Calculated properties

According to r²SCAN+U, CaCu3Sn4O12 (Im-3) has a density of 6.62 g/cm^3 and an E_hull (compound itself excluded from the hull) of 21 meV/atom.